Calculated properties

unsaturated bond on a Si atom bonded to three other Si atoms, close to the interface of Si2N2O on Si(001), 1.0 Å into the Si from interface 2, total charge 0, reaction: Si• + HF → Si-F + H; r²SCAN + transition-state theory with a kT/h prefactor (remark: one path at one site in one model; a route with other bond changes is lower; the released atom ends up bonded, not free; not checked against measurements); order of magnitude, log10(k/s⁻¹), of the forward rate with zero-point vibrational energy correction at 125 °C 2.0; order of magnitude, log10(k/s⁻¹), of the forward rate with zero-point vibrational energy correction at 400 °C 6.7; base-10 logarithm of the reverse rate constant (s⁻¹) including zero-point energy at 125 °C -6.2; base-10 logarithm of the reverse rate constant (s⁻¹) including zero-point energy at 400 °C 1.8
Ga-Zn-O in the amorphous phase (Ga:Zn at. ratio 2:1), nearest metal to an H on metal at an O vacancy holding one H (charge +1); HSE06 ΔSCF on r²SCAN geometries (remark: not checked against measurements; a learned potential made the glass; some sites include a lasting rearrangement of the glass); 1σ of the Ga 2p CLS (N = 6 sites with Ga as that atom) 0.52 eV
reactant complex (RC) of the silylation InCl3(g) + SiHCl3(g) → In(SiCl3)Cl2(g) + HCl(g), singlet spin state; PW6B95-D3(BJ)//ωB97X-D3(BJ) (remark: not checked against measurements); relative enthalpy ΔH at 298 K (isolated reactants taken as zero) -29.3 kJ/mol
gaseous carbonyl sulfide (COS), O atom (bonded to C), isolated-molecule calculation; RPBE ΔSCF on r²SCAN+rVV10 geometries; binding energy E_b of the oxygen 1s level with respect to the vacuum level on a scale anchored to one measured peak 540.27 eV; ΔBE(O 1s) vs. gas-phase H2O (reference O bonded to 2 H) 0.37 eV
isolated neutral Sr–Tc atom pair, lowest electronic state found, head-on collision, vs. center-of-mass energy; scalar-relativistic MP2 (remark: not checked against measurements; less sure, as one determinant describes the pair poorly); distance of closest approach at 1 eV 2.046 Å; distance of closest approach at 3 eV 1.819 Å
In-Zn-O in the amorphous phase (In:Zn at. ratio 1:5), H atom (neighbours Zn at 1.58 Å (which has 3 O), Zn at 1.90 Å (4 O); nearest O at 2.49 and 2.51 Å) at interstitial H (charge -1; as H on metal; nearest metals Zn at 1.6 Å, Zn at 1.9 Å, Zn at 2.4 Å, Zn at 2.4 Å and Zn at 2.9 Å); r2SCAN (remark: such values missed their lab check, which had only other elements; a learned potential made the glass; usually not the lowest form at this charge); NQCC C_Q for ²H 0.065 MHz; EFG asymmetry parameter η 0.19
amorphous Ru46W28N26, without spin; PBEsol on rescaled r²SCAN cells (remark: not checked against measurements; a learned potential made the glass); mass density 13.21 g cm⁻³
Si0.5Ge0.5(100), with OH on each dimer's Si and H on its Ge, on alternate sides of the row, etch step (*Ge)2(*GeH)Si(OH) + HBr(g) → (*Ge)2(*GeH)SiBr + H2O(g) (HBr replacing OH), at the Si that starts bonded to O at 1.66, Ge at 2.39, Ge at 2.39 and Ge at 2.46 Å, whose 1.66 Å bond breaks, 1.22 nm² cell; HSE06-D3(BJ)//r²SCAN+rVV10 with a ωB97M-V cluster correction (remark: not checked against measurements; one random arrangement of the alloy); pre-reaction adsorption energy (negative = favorable) -0.39 eV; energy of the separated products relative to the separated reactants -0.32 eV; ΔE (separated reactants → adsorbed products) -0.72 eV; desorption energy of the gas-phase product 0.40 eV
the gas-phase dissociation WCl5(AsH3)⁺ → WCl5⁺ + AsH3; ωB97M-V//ωB97X-D3(BJ) (remark: not checked against measurements; far from the other functionals); E_diss at 0 K 0.97 eV
Ni5Al3 (space group Cmmm), Ni vacancy, with the a axis shorter than b; PBEsol + transition-state theory with r²SCAN vibrations (remark: the same calculation in r2SCAN missed its lab check on diffusion in compounds); log10 of the defect diffusion coefficient along the c axis in cm²/s at 300 °C -18.2
the aqueous cleavage of the Si-H bond of Si(OSiH3)(SiH3)(OH)-H (a cluster model of silicon with oxygen) by OH⁻, 3 further explicit waters, etchant at 1 mol/L, an alternative to the lowest path found, associative path; LC-ωPBE-D3(BJ)/SMD//B3LYP-D4 (remark: this method missed its lab check); free energy of activation ΔG_act (25 °C, max. rise from reactants or any prior minimum) 45.6 kJ/mol
a-In–Ga–Zn–O with cation ratio In:Ga:Zn = 1:2:1, O atom (bonded to 1 Ga and 3 Zn at 1.93 to 2.02 Å), pristine, quenched model 4; HSE06 on r²SCAN geometries (remark: such values missed their lab check; a learned potential made the glass); nuclear quadrupole coupling constant C_Q of ¹⁷O 1.50 MHz
aqueous oxidation of the Si-H bond of Si(NH2)3-H (a cluster model of hydrogen-rich nitride or polysilazane) by peracetic acid, reactants plus 3 explicit H2O, etchant conc. 1 M, multistep oxidative route; ωB97M-V/SMD//B3LYP-D4 (remark: this method missed its lab check; the change with temperature is unreliable; probably overstates the barrier, as another protonated group would leave first); free energy of activation ΔG_act (80 °C, max. rise from reactants or any prior minimum) 53.6 kJ/mol; log10 of the per-bond transition state theory rate in s⁻¹ at 80 °C in 1 M etchant 4.9
a-Al2O3 (7.2 OH/nm²), inhibitor layer of pentanenitrile (bound by BuCN + H* → C5H10N*), surface cell area 1.11 nm²; optB88-vdW//r²SCAN+rVV10 (remark: r2SCAN+rVV10 missed its lab check on layers' densities and losses; one patch of a glass that a learned potential made; sensitive to the site; the slab has a lower form; this layer may not form); mean reaction energy of the molecules added between 0 and 0.9 per nm² -1.16 eV; mean reaction energy of the molecules added between 0.9 and 1.8 per nm² -1.33 eV; mean reaction energy of the molecules added between 1.8 and 2.7 per nm² -1.03 eV; mean reaction energy of the molecules added between 2.7 and 3.6 per nm² -1.44 eV; mean reaction energy of the molecules added between 3.6 and 4.5 per nm² -0.91 eV; mean reaction energy of the molecules added between 4.5 and 5.4 per nm² -0.33 eV
charge-compensated Sr-doped tetragonal ZrO2 (P42/nmc) with Sr on 6.25% of cation sites and vacancies on 3.12% of O sites, on a (001) polar-phase template at -2% epitaxial strain, in its own energetically favored orientation, one Zr30Sr2O62 quasirandom configuration; r²SCAN+rVV10; mass density 6.087 g cm⁻³; effective infrared-active mode frequency 233 cm^-1
4H-SiC, Rh interstitial (Rh_i), ground-state configuration in each charge state; HSE06 (remark: the spin is unsure; not checked against measurements); lowest of the three principal elastic dipole components, charge +1, Fermi level pinned to the VBM (positive = lattice dilation) 14.5 eV; P_2 (principal elastic dipole components ordered P_1 ≤ P_2 ≤ P_3, positive = expansive), q = +1, E_F = E_VBM 24.4 eV; largest eigenvalue of the defect force-dipole tensor at charge +1, with the Fermi level at the valence band edge (positive when the defect expands the lattice) 24.4 eV
a-In–Ga–Zn–O with cation ratio In:Ga:Zn = 1:1:2, O atom (bonded to 2 In and 1 Zn; 2.77 Å from the defect) at interstitial H (charge +1; as a hydroxyl; nearest metals In at 2.5 Å, Zn at 2.5 Å, In at 2.7 Å, In at 2.7 Å and Zn at 2.7 Å); HSE06 on r²SCAN geometries (remark: such values missed their lab check; a learned potential made the glass); nuclear quadrupole coupling constant C_Q of ¹⁷O 6.32 MHz
beta-Ga2O3, Ga vacancy (VGa), gallium site having 4 oxygen neighbours, mean distance 1.84 Å, excess of spin-up over spin-down worth 2 μB at charge +1 and 1 μB at charge 0; DD-r²SCAN (remark: the same atoms are lower as another defect; one charge is never the lowest (negative U); the host also self-traps holes; such values missed their lab check); vertical optical emission energy, defect to valence band, charge 0 before capture 1.12 eV; vertical optical ionization energy, hole to the valence band, initial charge state +1 3.99 eV
wurtzite AlN with Ti on 4.17% of the cation sites and C on 4.17% of the anion sites, cell relaxed to zero stress, single Al46Ti2C2N46 SQS, all units switched together via the layered hexagonal phase; r²SCAN+rVV10; average displacement of the anions with respect to the cations 1.152 Å; anion effective charge Z_eff averaged over its displacement -3.03 e
a-Si3N4 surface bearing 4.3 NH2 groups and 4.3 NH groups per nm², reaction [C5H7O2]* + Ru(EtCp)2 → EtCp* + [C5H7O2]Ru(EtCp) (Ru(EtCp)2 = bis(ethylcyclopentadienyl)ruthenium) at a full inhibitor layer of acetylacetone (enol) (bound by Hacac + NH2* → C5H7O2* + NH3; 3.4 per nm²), less one molecule per cell,, in-plane cell area 1.16 nm², pressure of the gas 10 Pa; transition-state theory on ωB97M-V//r²SCAN+rVV10 (remark: not checked against measurements; from a constrained structure, not a true saddle; its edge-sharing tetrahedra may be unusually reactive; one patch of a glass that a learned potential made; the slab has a lower form; with estimated vibrations); decadic logarithm of the rate coefficient in s⁻¹ for reaction out of the adsorbed state at 250 °C -51.6
gaseous PbI3, name: lead triiodide; ωB97X-D3(BJ); Hirshfeld charge on Pb 0.35 e; Hirshfeld charge on each I atom -0.12 e; Hirshfeld spin population on the Pb atom 0.30; Hirshfeld spin population per I atom 0.23
amorphous SiO2 with 4.1 OH per nm², reaction O-[C3H9Si]* + WF6 → O-WF5* + [C3H9Si]F at a full inhibitor layer of (dimethylamino)trimethylsilane (bound by SiMe3(NMe2) + H* → SiC3H9* + C2H7N; 2.8 per nm²), 1.45 nm² cell; ωB97M-V//r²SCAN+rVV10 (remark: not checked against measurements; one patch of a glass that a learned potential made; the slab has a lower form); transition-state energy relative to the separated reactants 1.14 eV; activation barrier relative to the adsorbed state 1.48 eV; reaction energy from the separated reactants to the adsorbed products -0.38 eV; energy of the separated products relative to the separated reactants -0.29 eV
a single Cu adatom on Mo(110) with Si in a quarter of its top layer; transition-state theory on RPBE with r²SCAN+rVV10's prefactor (remark: not checked against measurements; the added element's arrangement is assumed; the prefactor is assumed, and may be tenfold off); surface exchange rate per path for the adatom at 25 °C 0.13 s⁻¹; surface exchange rate per path for the adatom at 100 °C 61 s⁻¹; surface exchange rate per path for the adatom at 250 °C 70000 s⁻¹; surface exchange rate per path for the adatom at 400 °C 3.4e+06 s⁻¹
non-crystalline SiC hydrogenated to 42 at.% H (cell formula Si40C44H60), reaction Si-H + NH3 → Si-NH2 + H2 of one molecule with one Si-H bond, at one 1.48 Å bond picked as typical, with the attacked Si bonded to 1 H, 1 C and 2 Si, and the leaving H to 1 Si; r²SCAN+rVV10 (remark: not checked against measurements; the glass is a bond-switching model); pre-reaction complex (PRC) formation energy from the free gas molecule and the empty glass host -0.22 eV